Relaxed structures from a DFT study of interstitial K in InAlP2 (P-4m2)

They can include metastable forms and reference structures, such as a clean host or a free molecule. Learned potentials proposed many of the starting structures, and made any amorphous part.

A periodic cell (Al24In24KP48, atomic moments summing to 0.4 μB), relaxed in r2SCAN:
97
Lattice="0 8.0328 11.3876 8.0328 -12.0491 0 8.0328 12.0491 0" pbc="T T T"
In 8.032 -8.02 0.001
In 8.046 -3.98 0.017
In 12.064 -4.036 0.008
In 12.049 -0.023 0.027
In 12.051 4.042 0.014
In 8.059 8.007 0.026
In 8.035 12.04 0.029
P 6.748 2.013 0.651
P 7.969 -10.034 1.54
P 8.038 -6.008 1.547
P 3.709 1.999 1.546
P 12.137 2.011 1.546
P 4.034 5.992 1.54
P 4.03 -1.988 1.552
P 8.065 -1.951 1.568
P 12.081 -2.028 1.564
P 8.06 5.968 1.552
P 12.074 6.047 1.552
P 8.045 10.024 1.566
K 8.996 1.994 2.3
Al 5.729 1.999 2.742
Al 10.05 -6.025 2.83
Al 6.037 -1.98 2.845
Al 6.037 5.999 2.837
Al 10.078 6.024 2.848
Al 6.044 -6 2.857
Al 10.088 -1.995 2.863
Al 1.835 1.994 2.9
Al 14.089 2.008 2.888
Al 6.048 10.02 2.874
Al 10.054 10.044 2.856
Al 11.371 2.016 3.794
P 6.032 -3.99 4.142
P 10.043 -4.017 4.13
P 6.045 0.043 4.115
P 1.99 4.022 4.13
P 6.053 3.964 4.091
P 6.034 8.003 4.147
P 10.04 8.031 4.143
P 1.998 -0.016 4.177
P 10.156 4.076 4.23
P 14.084 4.054 4.16
P 6.057 12.02 4.178
P 10.165 -0.05 4.262
In 4.021 3.965 5.638
In 8.038 -4.007 5.691
In 4.039 0.01 5.697
In 8.057 0.017 5.701
In 0.023 4.049 5.711
In 8.061 3.993 5.679
In 4.013 8.002 5.684
In 8.035 8.022 5.707
In 12.053 8.062 5.689
In 12.146 4.172 5.811
In 8.05 12.027 5.751
In 12.165 -0.089 5.852
P 8.013 -2.002 7.241
P 12.014 2.061 7.217
P 3.955 5.957 7.174
P 8.032 5.994 7.227
P 12.041 10.054 7.25
P 8.036 14.081 7.239
P 8.018 -6.002 7.257
P 4.019 2.009 7.25
P 8.031 2.013 7.252
P 12.063 6.135 7.34
P 4.014 9.946 7.315
P 8.021 10.014 7.287
Al 5.963 5.919 8.433
Al 6.011 -2.004 8.549
Al 1.993 6.014 8.538
Al 10.04 14.056 8.544
Al 5.989 14.159 8.469
Al 10.006 -2.021 8.557
Al 6.022 1.996 8.552
Al 10.033 2.021 8.554
Al 10.018 6.041 8.569
Al 14.08 6.069 8.596
Al 6.014 10.006 8.596
Al 10.038 10.04 8.56
P 5.912 7.88 9.689
P 5.913 12.159 9.666
P 6.021 -0.004 9.843
P 10.026 0.002 9.822
P 2.014 4.01 9.84
P 6.037 3.996 9.84
P 10.047 4.029 9.848
P 1.981 8.016 9.835
P 14.08 4.049 9.858
P 10.023 8.043 9.876
P 14.061 8.062 9.876
P 10.03 12.05 9.854
In 7.887 7.953 11.24
In 7.895 12.126 11.222
In 4.026 4.04 11.385
In 4.008 8.051 11.371
In 4.021 12.01 11.364

A periodic cell (Al12In12KP24, atomic moments summing to 0.3 μB), relaxed in r2SCAN with forces of up to 0.11 eV/Å left:
49
Lattice="-4.0164 -8.0328 -5.6938 4.0164 -8.0328 5.6938 -8.0328 4.0164 5.6938" pbc="T T T"
Al -6.017 -6.067 -2.878
Al -2.005 -10.2 -2.702
Al -2.003 -5.88 -2.71
P -5.809 -4.013 -1.685
P -2.035 -12.161 -1.49
P -6.007 -8.038 -1.546
P -2.007 -8.036 -1.484
P -1.973 -3.914 -1.501
In -7.704 -4.008 -0.162
In -8.004 -8.041 0.008
In -4.024 -8.035 0.035
In -3.96 -4.005 0.059
K -10.03 -4.029 1.311
P -0.025 -14.056 1.536
P -0.008 -10.037 1.493
P -0.032 -6.01 1.527
P -4.023 -10.051 1.561
P -7.973 -6.051 1.571
P -4.009 -6.022 1.566
P -7.976 -1.98 1.571
P -4.012 -1.992 1.571
P -0.04 -2.029 1.575
Al -6.035 -10.055 2.841
Al -1.991 -10.004 2.797
Al -6 -6.036 2.872
Al -2.011 -6.023 2.858
Al -6.001 -1.993 2.875
Al -2.016 -2.018 2.874
P 1.795 -8.037 4.005
P -6.02 -12.054 4.114
P -6.031 -8.054 4.138
P -2.047 -8.035 4.131
P -6.009 -4.013 4.135
P -2.021 -4.027 4.151
P -5.994 0.015 4.151
In 3.713 -8.052 5.504
In -8.021 -8.046 5.69
In -4.039 -8.028 5.697
In -0.084 -8.033 5.716
In -7.994 -3.996 5.689
In -4.024 -4.02 5.702
In -0.046 -4.032 5.728
In -7.975 0.014 5.705
P -4.022 -6.023 7.248
P -4.028 -2.014 7.248
P -0.01 -6.037 7.262
Al -6.052 -6.031 8.47
Al -2.016 -6.024 8.542
Al -6.06 -2.005 8.474

A periodic cell (Al24In24KP48, charge +1), relaxed in r2SCAN:
97
Lattice="0 8.0328 11.3876 8.0328 -12.0491 0 8.0328 12.0491 0" pbc="T T T"
In 12.05 -4.022 0
In 8.101 -0.005 0.021
In 11.995 -0.002 0.021
K 2.011 -0.002 1.34
P 7.99 -10.014 1.541
P 4.066 -2.036 1.545
P 8.047 -2.015 1.549
P 12.039 -2.015 1.547
P 4.067 2.032 1.54
P 8.042 2.006 1.541
P 12.045 2.01 1.541
P 8.037 6.005 1.546
P 12.051 6.008 1.545
P 7.989 10.016 1.545
P 8.035 -6.021 1.552
P 4.018 6.024 1.552
Al 6.025 -6.031 2.843
Al 10.042 -5.976 2.837
Al 10.043 1.987 2.839
Al 6.027 6.019 2.842
Al 10.043 5.967 2.829
Al 6.051 -2.02 2.856
Al 10.043 -2.006 2.857
Al 6.049 2.017 2.853
Al 14.037 2.018 2.851
Al 6.001 10.031 2.855
Al 2.014 2.186 2.988
Al 10.041 9.867 2.994
P 6.035 -4.027 4.139
P 6.035 0 4.136
P 10.046 -0.004 4.142
P 14.059 0.001 4.133
P 6.036 4.018 4.143
P 10.046 3.978 4.124
P 14.056 4.019 4.144
P 6.023 8.023 4.139
P 10.043 -4 4.157
P 2.012 0.01 4.206
P 2.015 4.132 4.226
P 10.046 7.911 4.216
In 8.031 -4.018 5.698
In 4.046 0.024 5.705
In 8.04 0 5.691
In 12.053 0.001 5.689
In 4.064 4.029 5.728
In 8.052 3.987 5.677
In 12.04 3.988 5.676
In 16.029 4.031 5.725
In 4.025 8.033 5.697
In 7.997 8.013 5.72
In 12.093 8.012 5.72
In 8.012 12.075 5.706
P 8.035 -2.008 7.238
P 8.04 1.999 7.245
P 12.048 1.999 7.242
P 8.055 5.984 7.223
P 12.032 5.982 7.224
P 4.022 10.041 7.238
P 8.055 10.054 7.214
P 12.033 10.054 7.213
P 8.033 -6.016 7.26
P 4.024 2.016 7.256
P 4.026 6.036 7.259
P 8.03 14.069 7.256
Al 6.003 -1.965 8.482
Al 10.044 -2.009 8.529
Al 6.034 2.009 8.54
Al 10.043 2 8.541
Al 2.012 6.024 8.547
Al 6.056 5.971 8.496
Al 10.042 6.001 8.539
Al 14.031 5.968 8.494
Al 6.049 10.086 8.483
Al 10.043 10.051 8.533
Al 6.017 14.059 8.538
Al 10.042 14.063 8.543
P 6.23 8.032 9.687
P 13.863 8.028 9.684
P 6.025 0 9.824
P 10.045 -0.008 9.836
P 2.01 4.016 9.844
P 6.037 4.01 9.839
P 10.047 4.005 9.839
P 14.055 4.007 9.839
P 2.014 8.036 9.823
P 10.048 8.028 9.807
P 6.034 12.05 9.823
P 10.045 12.051 9.828
In 4.332 8.031 11.21
In 15.764 8.033 11.202
In 8.03 0.023 11.373
In 4.026 3.991 11.381
In 8.043 4.013 11.386
In 8.038 12.042 11.374
In 12.052 12.044 11.374
In 4.027 12.069 11.373
In 8.029 16.039 11.384

A periodic cell (Al24In24KP48, charge +1), relaxed in r2SCAN:
97
Lattice="0 8.0328 11.3876 8.0328 -12.0491 0 8.0328 12.0491 0" pbc="T T T"
In 4.033 -4.017 0.014
In 8.041 -4.004 0.004
In 12.037 -4.004 0.005
In 8.034 4.021 0.004
In 12.046 4.02 0.005
In 8.014 8.032 0.013
P 8.015 -10.061 1.536
P 8.009 -6.031 1.524
P 4.009 -2.002 1.542
P 8.019 -1.985 1.532
P 12.058 -1.984 1.531
P 4.028 1.992 1.538
P 8.042 2.015 1.548
P 12.037 2.014 1.549
P 4.035 6.018 1.525
P 8.035 10.047 1.54
P 8.034 6.025 1.553
P 12.043 6.024 1.553
Al 10.037 -6.029 2.717
Al 6.014 -6.027 2.838
Al 6.013 -1.988 2.828
Al 10.038 -1.913 2.786
Al 2.003 1.917 2.788
Al 6.034 1.995 2.829
Al 10.037 2.033 2.848
Al 14.042 1.994 2.83
Al 6.028 6.023 2.839
Al 10.037 6.026 2.849
Al 10.037 10.027 2.839
Al 6.029 10.062 2.826
P 5.975 -4.005 4.108
P 10.041 -3.89 4.066
P 2.007 -0.033 4.141
P 6.025 0.003 4.139
P 10.042 0.037 4.142
P 14.056 0.002 4.139
P 2.005 3.89 4.074
P 6.072 4.006 4.116
P 10.04 4.028 4.143
P 14.007 4.006 4.116
P 6.072 8.046 4.107
P 10.04 8.029 4.134
In 7.905 -3.886 5.692
In 4.017 -0.026 5.683
In 8.032 0.032 5.684
In 12.05 0.033 5.685
In 4.14 3.888 5.698
In 15.938 3.889 5.699
In 8.053 4.021 5.705
In 12.027 4.023 5.706
K 2.007 6.028 5.692
In 8.052 8.031 5.698
In 12.026 8.031 5.699
In 4.141 8.166 5.692
In 8.03 12.024 5.684
P 8.032 2.017 7.25
P 8.052 6.026 7.245
P 12.024 6.027 7.246
P 8.033 10.034 7.242
P 12.043 10.033 7.242
P 7.907 -6.024 7.318
P 8.018 -1.951 7.269
P 4.025 1.953 7.275
P 12.045 2.019 7.25
P 4.137 6.028 7.319
P 4.025 10.099 7.27
P 8.018 14.003 7.276
Al 10.037 -1.996 8.544
Al 10.037 2.012 8.545
Al 10.037 10.043 8.538
Al 6.002 -1.996 8.55
Al 6.039 1.999 8.56
Al 6.107 6.026 8.602
Al 10.037 6.027 8.55
Al 13.969 6.025 8.601
Al 6.04 10.054 8.55
Al 6.003 14.048 8.56
Al 10.037 14.047 8.552
Al 2.007 6.024 8.675
P 6.021 -0.002 9.848
P 10.04 0.004 9.839
P 10.04 4.016 9.838
P 10.04 8.04 9.828
P 6.042 8.05 9.84
P 14.037 8.05 9.839
P 6.028 12.047 9.848
P 10.04 12.045 9.841
P 2.008 3.991 9.869
P 6.037 4.005 9.852
P 14.042 4.005 9.852
P 2.009 8.061 9.858
In 8.03 -0.021 11.381
In 4.038 8.03 11.38
In 16.042 8.028 11.377
In 8.042 8.056 11.382
In 12.038 8.058 11.381
In 4.017 12.028 11.38

A periodic cell (Al12In12KP24, charge -1), relaxed in r2SCAN with forces of up to 0.14 eV/Å left:
49
Lattice="-4.0164 -8.0328 -5.6938 4.0164 -8.0328 5.6938 -8.0328 4.0164 5.6938" pbc="T T T"
Al -1.972 -5.933 -2.72
Al -6.047 -5.806 -2.641
P -2.011 -12.129 -1.582
P -5.973 -7.974 -1.577
P -1.986 -8.033 -1.598
P -1.914 -3.969 -1.39
P -6.135 -3.85 -1.36
In -7.978 -8.045 -0.022
In -3.966 -8.011 -0.029
In -4 -3.997 0.012
In 0.095 -4.084 0.142
In -8.161 -3.939 0.118
K -0.723 -15.315 0.68
P -0.094 -9.985 1.427
P -4.014 -10.024 1.497
P -8.032 -6.035 1.546
P -4.005 -6.02 1.548
P -0.012 -6.078 1.582
P -3.976 -1.991 1.573
P 0.056 -2.014 1.623
P -8.048 -1.943 1.631
P 0.044 -13.112 2.187
Al 1.875 -10.186 2.714
Al -5.997 -10.026 2.799
Al -2.034 -10.024 2.832
Al -6.02 -6.023 2.823
Al -10.018 -6.062 2.862
Al -2.019 -6.015 2.857
Al -5.982 -2.006 2.855
Al -1.951 -2.009 2.861
P 1.844 -8.134 3.934
P -5.963 -11.981 4.078
P -6.031 -8.034 4.096
P -2.04 -8.018 4.129
P -6.017 -4.022 4.112
P -5.969 -0.021 4.15
P -2.002 -4.021 4.156
In -8.034 2.578 4.587
In -0.023 -8.068 5.649
In -8.041 -7.993 5.628
In -8.035 -3.965 5.645
In -4.044 -8.05 5.67
In -4.027 -4.045 5.687
In 0.022 -4.036 5.692
P -4.028 -6.055 7.21
P 0.1 -6.047 7.238
P -4.006 -2.02 7.222
Al -1.936 -6.025 8.507
Al -6.025 -2.069 8.496

A periodic cell (Al12In12KP24, charge +1), relaxed in HSE06:
49
Lattice="-4.0164 -8.0328 -5.6938 4.0164 -8.0328 5.6938 -8.0328 4.0164 5.6938" pbc="T T T"
Al -6.019 -6.069 -2.882
Al -2.005 -10.205 -2.695
Al -2.002 -5.875 -2.699
P -5.815 -4.016 -1.685
P -2.034 -12.166 -1.478
P -6.009 -8.039 -1.545
P -2.01 -8.037 -1.472
P -1.978 -3.909 -1.486
In -7.715 -4.015 -0.165
In -8.006 -8.044 0.004
In -4.032 -8.035 0.037
In -3.968 -4.006 0.063
K -10.028 -4.027 1.348
P -0.021 -14.067 1.522
P -0.005 -10.04 1.492
P -0.028 -6.013 1.526
P -4.025 -10.05 1.556
P -7.981 -6.044 1.553
P -4.014 -6.025 1.563
P -7.986 -1.99 1.551
P -4.017 -1.991 1.567
P -0.036 -2.015 1.558
Al -6.032 -10.054 2.846
Al -1.991 -10.002 2.794
Al -6.006 -6.036 2.87
Al -2.012 -6.019 2.855
Al -6.008 -1.99 2.872
Al -2.018 -2.02 2.869
P 1.803 -8.037 4.012
P -6.008 -12.054 4.136
P -6.027 -8.05 4.145
P -2.044 -8.033 4.13
P -6.015 -4.012 4.136
P -2.019 -4.023 4.153
P -5.999 0.014 4.157
In 3.735 -8.048 5.495
In -8.017 -8.046 5.691
In -4.031 -8.025 5.694
In -0.086 -8.035 5.713
In -7.996 -4 5.691
In -4.024 -4.018 5.695
In -0.048 -4.03 5.73
In -7.979 0.011 5.712
P -4.016 -6.022 7.238
P -4.019 -2.015 7.24
P -0.012 -6.037 7.253
Al -6.045 -6.032 8.467
Al -2.014 -6.024 8.545
Al -6.052 -2.004 8.471

A periodic cell (Al12In12KP24, net moment 1 μB), relaxed in HSE06 with forces of up to 0.10 eV/Å left:
49
Lattice="-4.0164 -8.0328 -5.6938 4.0164 -8.0328 5.6938 -8.0328 4.0164 5.6938" pbc="T T T"
Al -5.906 -6.072 -2.76
P -2.067 -12.089 -1.602
P -2.002 -8.065 -1.613
P -2.007 -4.057 -1.589
P -6.014 -8.037 -1.526
P -5.979 -4.108 -1.497
In -3.973 -8.09 -0.037
In -0.03 -8.115 -0.032
In -8.057 -4.044 -0.041
In -3.954 -4.028 0.004
P -4.097 -10.184 1.378
P -0.037 -10.196 1.43
P 0.032 -14.095 1.495
P -4.021 -6.071 1.522
P -0.067 -6.083 1.52
P -8.043 -6.035 1.528
P -8.006 -2.008 1.49
P -0.004 -2.028 1.464
P -4.057 -1.949 1.463
Al -2.129 -11.487 1.884
Al -2.03 -1.831 2.703
Al -6.031 -10.109 2.759
Al -10.067 -6.061 2.799
Al -6.027 -6.041 2.815
Al 1.954 -6.047 2.795
Al -2.058 -5.793 2.846
Al -10.015 -2.042 2.784
Al -6.023 -2.011 2.821
Al 1.868 -10.048 2.884
K -2.09 -9.088 3.45
P -5.911 -8.093 4.047
P -2.181 -3.747 3.963
P -6.045 -12.062 4.112
P 1.901 -8.021 4.148
P -6.054 -4.032 4.11
P -6.028 -0.002 4.102
P -2.037 -6.715 4.997
In -0.227 -4.155 5.45
In -7.968 -8.152 5.512
In -4.051 -4.027 5.673
In -8.036 -0.054 5.651
In -4.038 -0.006 5.67
In 0.037 -7.83 5.833
In -4.113 -7.878 5.853
P -4.059 -2.009 7.215
P -4.157 -5.9 7.388
P 0.132 -5.831 7.381
Al -2.013 -6.016 8.489
In -4.048 -4.044 11.314

A periodic cell (Al12In12KP24, charge -1), relaxed in HSE06:
49
Lattice="-4.0164 -8.0328 -5.6938 4.0164 -8.0328 5.6938 -8.0328 4.0164 5.6938" pbc="T T T"
In -3.906 -7.88 -5.49
Al -2.037 -10.02 -2.829
Al -6.023 -5.958 -2.832
P -2.12 -7.892 -1.752
P -2.176 -12.139 -1.721
P -6.009 -7.993 -1.558
P -6.005 -3.944 -1.549
P -1.871 -4.031 -1.39
In -0.2 -12.045 -0.187
In -4.042 -12.019 0.009
In -3.973 -8.063 -0.026
In -7.987 -8.033 0.019
In -3.976 -4.014 0.01
In -7.987 -3.948 0.039
P -1.319 -9.99 0.681
P -8.052 -6.003 1.547
P -4.046 -6.042 1.527
P 0.007 -13.815 1.589
P -4.342 -10.018 1.556
P -0.052 -6.189 1.56
P -4.003 -2 1.553
P 0.001 -1.972 1.587
P -7.989 -1.947 1.576
K 0.954 -10.041 2.377
Al -2.325 -10.011 2.781
Al -2.056 -6.053 2.839
Al 1.928 -6.137 2.83
Al -6.046 -6.021 2.836
Al -10.017 -1.841 2.818
Al -6.214 -10.007 2.929
Al -5.982 -2.009 2.879
Al -2.007 -1.988 2.864
P -1.992 -8.049 4.136
P -6.03 -4.033 4.147
P -2.03 -4.027 4.113
P -6.007 -11.987 4.227
P -6.076 -7.98 4.186
P -5.977 -0.031 4.187
P 2.112 -7.957 4.32
In -8.18 -3.957 5.483
In -4.003 -8.003 5.695
In 0.018 -7.984 5.747
In -4.007 -4.016 5.696
In -7.89 -0.071 5.867
P -3.934 -6.01 7.226
P -4.12 -2.014 7.245
P -0.006 -5.972 7.296
Al -2.022 -5.997 8.649
Al -4.599 -5.982 9.579

A periodic cell (Al12In12KP24, charge +1), relaxed in DD-RSH-CAM:
49
Lattice="-4.0164 -8.0328 -5.6938 4.0164 -8.0328 5.6938 -8.0328 4.0164 5.6938" pbc="T T T"
Al -6.018 -6.07 -2.883
Al -2.005 -10.203 -2.695
Al -2.002 -5.877 -2.699
P -5.811 -4.016 -1.694
P -6.009 -8.039 -1.551
P -2.034 -12.165 -1.483
P -2.011 -8.037 -1.477
P -1.977 -3.909 -1.492
In -7.711 -4.015 -0.165
In -8.006 -8.044 0.005
In -4.032 -8.035 0.038
In -3.967 -4.006 0.064
K -10.028 -4.028 1.344
P -0.021 -14.07 1.527
P -0.005 -10.04 1.496
P -0.029 -6.013 1.532
P -4.025 -10.05 1.563
P -7.982 -6.042 1.558
P -4.015 -6.025 1.569
P -7.987 -1.992 1.557
P -4.017 -1.991 1.573
P -0.035 -2.013 1.564
Al -6.032 -10.055 2.848
Al -1.991 -10.002 2.794
Al -6.006 -6.037 2.87
Al -2.012 -6.019 2.855
Al -6.008 -1.989 2.872
Al -2.017 -2.02 2.869
P 1.799 -8.037 4.004
P -6.008 -12.054 4.134
P -6.027 -8.05 4.139
P -2.045 -8.033 4.125
P -6.014 -4.012 4.129
P -2.019 -4.023 4.147
P -5.998 0.014 4.152
In 3.733 -8.048 5.493
In -8.017 -8.047 5.691
In -4.032 -8.026 5.696
In -0.087 -8.034 5.714
In -7.995 -3.999 5.691
In -4.024 -4.018 5.695
In -0.048 -4.029 5.73
In -7.978 0.012 5.712
P -4.015 -6.021 7.244
P -4.019 -2.015 7.246
P -0.012 -6.037 7.26
Al -6.046 -6.033 8.466
Al -2.014 -6.023 8.546
Al -6.053 -2.003 8.47

A periodic cell (Al12In12KP24, net moment 1 μB), relaxed in DD-RSH-CAM:
49
Lattice="-4.0164 -8.0328 -5.6938 4.0164 -8.0328 5.6938 -8.0328 4.0164 5.6938" pbc="T T T"
Al -5.905 -6.071 -2.754
P -2.068 -12.088 -1.607
P -2 -8.065 -1.619
P -2.005 -4.059 -1.596
P -6.014 -8.038 -1.53
P -5.976 -4.105 -1.499
In -3.971 -8.091 -0.037
In -0.029 -8.118 -0.032
In -8.059 -4.045 -0.042
In -3.949 -4.029 0.006
P -4.095 -10.186 1.383
P -0.041 -10.198 1.437
P 0.03 -14.092 1.501
P -4.022 -6.074 1.527
P -0.069 -6.086 1.526
P -8.043 -6.035 1.534
P -8.004 -2.01 1.495
P -0.004 -2.028 1.467
P -4.059 -1.948 1.465
Al -2.13 -11.489 1.886
Al -2.03 -1.827 2.699
Al -6.031 -10.111 2.757
Al -10.067 -6.061 2.8
Al -6.027 -6.041 2.816
Al 1.953 -6.046 2.795
Al -2.059 -5.792 2.846
Al -10.015 -2.042 2.782
Al -6.023 -2.012 2.822
Al 1.866 -10.049 2.885
K -2.091 -9.087 3.451
P -5.906 -8.095 4.037
P -2.183 -3.744 3.953
P -6.046 -12.062 4.106
P 1.898 -8.021 4.14
P -6.052 -4.032 4.106
P -6.028 -0.002 4.096
P -2.039 -6.706 4.997
In -0.23 -4.156 5.448
In -7.965 -8.151 5.509
In -4.048 -4.031 5.673
In -8.035 -0.056 5.651
In -4.039 -0.007 5.671
In 0.038 -7.826 5.834
In -4.116 -7.878 5.856
P -4.061 -2.012 7.22
P -4.158 -5.9 7.397
P 0.135 -5.825 7.389
Al -2.011 -6.017 8.489
In -4.05 -4.043 11.312

A periodic cell (Al12In12KP24, charge -1), relaxed in DD-RSH-CAM:
49
Lattice="-4.0164 -8.0328 -5.6938 4.0164 -8.0328 5.6938 -8.0328 4.0164 5.6938" pbc="T T T"
In -3.907 -7.876 -5.485
Al -2.037 -10.02 -2.83
Al -6.021 -5.958 -2.83
P -2.12 -7.892 -1.762
P -2.177 -12.139 -1.731
P -6.004 -7.993 -1.562
P -6.004 -3.943 -1.554
P -1.868 -4.03 -1.395
In -0.202 -12.044 -0.191
In -4.038 -12.016 0.01
In -3.968 -8.066 -0.026
In -7.988 -8.033 0.017
In -3.974 -4.015 0.01
In -7.988 -3.949 0.037
P -1.332 -9.989 0.681
P -4.047 -6.045 1.533
P 0.008 -13.808 1.595
P -4.348 -10.018 1.564
P -0.054 -6.194 1.566
P -8.052 -6.003 1.551
P -4.003 -2.001 1.558
P -0.001 -1.971 1.593
P -7.988 -1.948 1.582
K 0.951 -10.041 2.378
Al -2.33 -10.012 2.783
Al -2.057 -6.053 2.839
Al 1.927 -6.139 2.831
Al -6.046 -6.021 2.836
Al -10.016 -1.838 2.818
Al -6.219 -10.006 2.934
Al -5.981 -2.009 2.88
Al -2.007 -1.987 2.866
P -1.989 -8.05 4.13
P -6.026 -4.033 4.142
P -2.026 -4.028 4.108
P -6.011 -11.99 4.22
P -6.074 -7.978 4.183
P -5.98 -0.028 4.18
P 2.114 -7.959 4.314
In -8.18 -3.958 5.479
In -3.999 -8.004 5.696
In 0.019 -7.984 5.747
In -4.003 -4.014 5.696
In -7.89 -0.074 5.872
P -3.938 -6.01 7.233
P -0.002 -5.972 7.3
P -4.122 -2.013 7.251
Al -2.019 -5.997 8.643
Al -4.6 -5.982 9.58

A periodic cell (Al12In12KP24, net moment 1 μB), relaxed in HSE06 with forces of up to 0.11 eV/Å left:
49
Lattice="-4.0164 -8.0328 -5.6938 4.0164 -8.0328 5.6938 -8.0328 4.0164 5.6938" pbc="T T T"
In -3.896 -7.887 -5.451
Al -2.02 -10.017 -2.796
Al -5.972 -5.971 -2.796
P -2.148 -12.14 -1.699
P -2.142 -7.88 -1.722
P -6.017 -8.001 -1.531
P -5.994 -3.952 -1.528
P -1.862 -3.984 -1.394
In -0.171 -12.061 -0.171
In -0.162 -7.961 -0.205
In -4.01 -12.004 0.023
In -3.997 -8.05 0.015
In -3.972 -3.99 0.036
In -7.994 -8.011 0.052
In -7.979 -3.991 0.056
In 0.123 -4.099 0.203
P -1.302 -10.004 0.686
P 0.044 -13.825 1.612
P -4.317 -10.02 1.592
P -0.045 -6.186 1.589
P -8.03 -6.006 1.602
P -4.023 -6.026 1.554
P -7.974 -1.981 1.595
P -4.005 -2.001 1.597
P 0.007 -1.983 1.616
K 1.061 -9.971 2.234
Al -2.285 -10.024 2.796
Al 1.955 -6.125 2.837
Al -9.987 -1.835 2.838
Al -6.013 -6.025 2.874
Al -2.045 -6.046 2.877
Al -5.984 -2.009 2.92
Al -2.005 -1.991 2.893
Al -6.197 -10.026 2.956
P -2.007 -4.023 4.149
P -6.012 -12.043 4.234
P -1.975 -8.059 4.155
P -6.034 -7.995 4.226
P -6.014 -4.037 4.197
P -5.99 0.003 4.207
P 2.152 -7.976 4.32
In -3.966 -8.037 5.736
In 0.041 -8.035 5.745
In -3.978 -4.002 5.731
P -3.819 -6.016 7.273
P 0.103 -5.995 7.259
P -4.097 -2.005 7.263
Al -1.853 -6.012 8.594
Al -4.62 -5.968 9.531

A periodic cell (Al12In12KP24, net moment 1 μB), relaxed in DD-RSH-CAM with forces of up to 0.11 eV/Å left:
49
Lattice="-4.0164 -8.0328 -5.6938 4.0164 -8.0328 5.6938 -8.0328 4.0164 5.6938" pbc="T T T"
In -3.898 -7.883 -5.445
Al -2.02 -10.017 -2.798
Al -5.969 -5.971 -2.794
P -2.15 -12.141 -1.708
P -2.143 -7.879 -1.734
P -6.012 -8.001 -1.534
P -5.992 -3.952 -1.532
P -1.862 -3.979 -1.401
In -0.173 -12.057 -0.174
In -0.162 -7.963 -0.212
In -4.004 -11.997 0.027
In -3.989 -8.057 0.018
In -7.994 -8.011 0.049
In -3.971 -3.991 0.039
In -7.981 -3.993 0.055
In 0.123 -4.103 0.205
P -1.321 -10.001 0.685
P 0.045 -13.815 1.618
P -4.323 -10.02 1.607
P -0.047 -6.194 1.594
P -8.03 -6.006 1.607
P -4.022 -6.03 1.559
P -7.973 -1.984 1.601
P -4.002 -2.001 1.604
P 0.006 -1.984 1.619
K 1.053 -9.97 2.234
Al -2.289 -10.024 2.801
Al 1.954 -6.127 2.836
Al -9.986 -1.831 2.837
Al -6.012 -6.026 2.874
Al -2.045 -6.046 2.877
Al -5.983 -2.009 2.92
Al -2.002 -1.991 2.895
Al -6.205 -10.029 2.96
P -2 -4.023 4.144
P -6.017 -12.048 4.23
P -1.972 -8.058 4.15
P -6.033 -7.996 4.221
P -6.009 -4.037 4.191
P -5.992 0.005 4.2
P 2.152 -7.977 4.314
In -3.964 -8.04 5.736
In 0.042 -8.036 5.747
In -3.972 -4.002 5.731
P -3.821 -6.018 7.276
P 0.108 -5.993 7.262
P -4.1 -2.005 7.267
Al -1.851 -6.013 8.587
Al -4.618 -5.966 9.531

A periodic cell (Al12In12KP24, atomic moments summing to 0.4 μB), relaxed in r2SCAN:
49
Lattice="-4.0164 -8.0328 -5.6938 4.0164 -8.0328 5.6938 -8.0328 4.0164 5.6938" pbc="T T T"
In -4.041 -8.01 -5.649
Al -6.022 -6.044 -2.806
Al -2.083 -6.011 -2.822
Al -3.484 -9.941 -1.896
P -5.901 -8.177 -1.693
P -1.995 -3.998 -1.554
P -2.155 -12.026 -1.43
P -2.179 -7.939 -1.418
In -7.872 -3.948 -0.148
In -0.059 -11.99 0.014
In -0.059 -8 0.002
In 0.001 -4.069 0.014
In -4.03 -4.024 -0.026
In -4.093 -12.049 0.225
In -4.183 -7.813 0.216
P -6.756 -6.049 0.72
P -0.037 -14.02 1.548
P 0.036 -9.98 1.539
P -4.149 -2.031 1.536
P -0.165 -2.048 1.503
P -4.025 -9.943 1.635
P 0.076 -6.023 1.593
P -8.105 -2.062 1.563
P -3.728 -5.864 1.704
K -9.119 -5.958 2.247
Al -1.954 -9.926 2.81
Al -5.773 -5.978 2.845
Al -2.149 -2.121 2.758
Al -6.025 -10.013 2.913
Al 2.019 -10.017 2.868
Al 2.018 -5.977 2.923
Al -6.105 -2.009 2.861
Al -1.824 -5.987 2.991
P -1.906 -11.948 3.978
P -6.022 -12.05 4.202
P -6.057 -7.975 4.156
P -1.998 -8.009 4.213
P 2.005 -8.017 4.167
P -6.073 -4 4.162
P -2.01 -3.987 4.249
P -6.018 -0.013 4.178
In -3.882 -0.09 5.569
In -4.053 -8.028 5.734
In 0.007 -8.03 5.747
In -4.072 -3.993 5.752
P -4.011 -6.013 7.284
P -4.012 -1.955 7.302
P -0.024 -6.07 7.351
Al -2.028 -6.028 8.608
